Calculations on nitrogen on the oxygen site with added fluorine near the interface of a-SiO2 on a-InGaZnO4 (6.5 Å into the amorphous InGaZnO4 from interface 1) with TASK (remark: one site in one model; includes a wider rearrangement of the stack; an unsure charge correction; its depth differs with its charge; the same calculation in HSE06 missed its lab check) yield an ε(+3/-2) − E_VBM, a-InGaZnO4 of 1.28 eV.